N-doped Σ3 (112)[1-10] symmetric tilt grain boundary of fcc Rh, with 1.41 solute atoms per square nanometre; RPBE (remark: the same calculation in r2SCAN missed its lab check); segregation energy at the most stable site, relative to the most stable site in bulk Rh (negative = bound) -0.65 eV